First-principles data

hydrolytic cleavage of the B–N bond of the B(NH2)2–NHB(NH2)2 cluster (BN model) in aqueous acid with H3O⁺ (3 further explicit waters, etchant at 1 mol/L, associative path) was studied in ωB97M-V/C-PCM//B3LYP-D4 (remark: this method missed its lab check; in ωB97M-V/SMD it lies below a neighboring minimum, so is no barrier from that side), where its ΔG(TS4) vs. separated reactants (H transfer, 25 °C) equals -17.4 kJ mol⁻¹ and its ΔG‡ of TS5 measured from the separated reactants (H-transfer step, 25 °C) equals -25.6 kJ mol⁻¹.
Within PBE0-D3(BJ)/SMD//B3LYP-D4, the breaking of the Si-N bond by H2F3⁻(aq) in SiN_x modeled as the cluster Si(NHSiH3)F2-NHSiH3 (3 further explicit waters, etchant at 1 mol/L, associative path) (remark: this method missed its lab check; in ωB97M-V/SMD it lies below a neighboring minimum, so is no barrier from that side) is found to have a G(TS4) − G(separated reactants) at 25 °C (TS4 involving 2 H transfers) of -23.6 kJ mol⁻¹.
Within ωB97M-V/SMD//B3LYP-D4, the aqueous cleavage of the Si-Si bond of SiF3-Si(SiH3)2GeH3 (a cluster model of SiGe) by F⁻ (3 further explicit waters, etchant at 1 mol/L, associative path) (remark: this method missed its lab check; in ωB97M-V/SMD it lies below a neighboring minimum, so is no barrier from that side) is found to have a G(TS4) − G(separated reactants) at 25 °C (TS4 involving 2 H transfers) of 0.7 kJ mol⁻¹.
Within PBE0-D3(BJ)/SMD//B3LYP-D4, aqueous Ta-O scission with H2O2 as the etching species (no O-O cleavage, TaO(OH)2-OTaO(OH)2 cluster for Ta2O5) (3 further explicit waters, etchant at 1 mol/L, a path on which the metal first binds the new group) (remark: this method missed its lab check; includes the metal's uptake of water; the metal may hold too few waters; forms with a further bridge, which can be much lower, were left out) is found to have a ΔG‡ of TS4 measured from the separated reactants at 25 °C (Ta–O scission and H transfer) of -29.1 kJ mol⁻¹.